Calculated properties

Within r²SCAN+D3(BJ), Nb3TeSe8 in C2/m is found to have a density of states within about 0.4 eV of the Fermi level of 0.516 states/eV per atom and a highest zone-centre vibration of the computed cell of 287.6 cm⁻¹.
PbGe3Te8 in P422 was studied in r2SCAN meta-GGA, where its density of states within about 0.4 eV of the Fermi level equals 0.208 states/eV per atom and its highest zone-centre vibration of the computed cell equals 167.7 cm⁻¹.
Ta2Nb2Au in C2/m was studied in HISS, where its density of states within about 0.4 eV of the Fermi level equals 0.653 states/eV per atom and its highest zone-centre vibration of the computed cell equals 241.4 cm⁻¹.
Within SCAN, Pt3MoSe2Te6 in P3m1 is found to have a density of states within about 0.4 eV of the Fermi level of 0.446 states/eV per atom.